| compound | case | method | remark | result |
|---|---|---|---|---|
| bare Ru(0001) slab | reaction Ru(tmm)(CO)3 → Ru(tmm)(CO)2* + CO* (Ru(tmm)(CO)3 = tricarbonyl(trimethylenemethane)ruthenium) at a full inhibitor layer of hexanethiol (bound by HexSH → C6H13S* + ½ H2; 5.7 per nm²), less one molecule per cell,, slab cell with a surface area of 1.57 nm² | r2SCAN+rVV10 | the inhibitors move aside, over an unknown barrier | Bader net atomic charge of the reacting C at the saddle point 0.58 e |
| bare W(110) slab | reaction Hf(NMe2)4 → C8H23HfN4* + H* (by C-H scission; Hf(NMe2)4 = tetrakis(dimethylamido)hafnium) at a full inhibitor layer of benzenethiol (bound by PhSH → C6H5* + S* + ½ H2; 2.0 per nm²), slab cell with a surface area of 1.48 nm² | r2SCAN+rVV10 | an unconfirmed saddle | Bader net atomic charge of the reacting C at the saddle point 0.55 e; Bader net atomic charge of the reacting H at the saddle point -0.25 e |
| H-covered 4H-SiC(000-1) with bilayer steps, apart from the reacting sites | reaction SiHCl3(g) → SiCl3* + H* (dissociative adsorption; SiCl3 goes to the C atom and H to the Si atom) at an atom of a step's edge and a top atom bonded to it (bare Si and bare C), lateral cell area of 2.62 nm² | r2SCAN+rVV10 | - | Bader net atomic charge on the reacting C atom, transition state -2.71 e; Bader net atomic charge on the reacting H atom, transition state -0.68 e |
| bare Cu(111) slab | reaction CHO2* → H* + CO2 at a full inhibitor layer of HCOOH (bound by HCOOH → CHO2* + ½ H2; 6.7 per nm²), slab cell with a surface area of 1.48 nm² | r2SCAN+rVV10 | other bonds change too | Bader net atomic charge of the reacting C at the saddle point 2.05 e; Bader net atomic charge of the reacting H at the saddle point -0.22 e |